Computed values

Formula, Symmetry, Functional, D_calc [g/cm3], Cohesive energy per atom [eV/atom]
sodium cuprate(III) (NaCuO2), No. 12, r2SCAN meta-GGA, 4.32, 3.82